Simulation summary

Compound & Symmetry & Functional & Result \\
\hline
tetragonal TiNb$_2$Ir & P4$_2$/mmc & r2SCAN & Ti 3d contribution to N(E$_F$) in states per eV per Ti atom 0.57; Nb 4d contribution to N(E$_F$) in states per eV per Nb atom 0.51; Ir 5d contribution to N(E$_F$) in states per eV per Ir atom 0.28 \\
tetragonal Ni$_4$Rh$_4$Ga & I4/mmm & r2SCAN & Ni 3d contribution to N(E$_F$) in states per eV per Ni atom 1.32; Rh 4d contribution to N(E$_F$) in states per eV per Rh atom 1.29; Ga 4s contribution to N(E$_F$) in states per eV per Ga atom 0.082; Ga 4p contribution to N(E$_F$) in states per eV per Ga atom 0.17 \\
monoclinic Rh$_2$PtSn$_4$ & C2/m & r2SCAN & Rh 4d contribution to N(E$_F$) in states per eV per Rh atom 0.33; Pt 5d contribution to N(E$_F$) in states per eV per Pt atom 0.19; Sn 5s contribution to N(E$_F$) in states per eV per Sn atom 0.049; Sn 5p contribution to N(E$_F$) in states per eV per Sn atom 0.28 \\
tetragonal LaIrPtSn$_2$ & P4/nmm & r2SCAN & La 5d contribution to N(E$_F$) in states per eV per La atom 0.75; La 4f contribution to N(E$_F$) in states per eV per La atom 0.086; Ir 5d contribution to N(E$_F$) in states per eV per Ir atom 0.46; Pt 5d contribution to N(E$_F$) in states per eV per Pt atom 0.35; Sn 5s contribution to N(E$_F$) in states per eV per Sn atom 0.043; Sn 5p contribution to N(E$_F$) in states per eV per Sn atom 0.41 \\
tetragonal ordered Hf$_{0.5}$Ti$_{1.5}$Zn & P4mm & r2SCAN & Hf 5d contribution to N(E$_F$) in states per eV per Hf atom 0.70; Ti 3d contribution to N(E$_F$) in states per eV per Ti atom 1.13; Zn 3d contribution to N(E$_F$) in states per eV per Zn atom 0.019 \\
AuGaAl & P4/nmm & r2SCAN & Au 5d contribution to N(E$_F$) in states per eV per Au atom 0.067; Ga 4s contribution to N(E$_F$) in states per eV per Ga atom 0.10; Ga 4p contribution to N(E$_F$) in states per eV per Ga atom 0.32; Al 3p contribution to N(E$_F$) in states per eV per Al atom 0.30 \\
La2PtGa2 & C2/m & r2SCAN & La 5d contribution to N(E$_F$) in states per eV per La atom 0.76; La 4f contribution to N(E$_F$) in states per eV per La atom 0.10; Pt 5d contribution to N(E$_F$) in states per eV per Pt atom 0.23; Ga 4s contribution to N(E$_F$) in states per eV per Ga atom 0.027; Ga 4p contribution to N(E$_F$) in states per eV per Ga atom 0.67 \\
Nb2NiZn & P4/mmm & r2SCAN & Nb 4d contribution to N(E$_F$) in states per eV per Nb atom 1.11; Ni 3d contribution to N(E$_F$) in states per eV per Ni atom 0.80; Zn 3d contribution to N(E$_F$) in states per eV per Zn atom 0.024 \\